Calculated properties

compound	symmetry	system	functional	off-center displacement of La (charge state +1) [Å]
HfZrO4	P-1	La on Hf's site, an ordered alloy	DD-RSH-CAM	0.27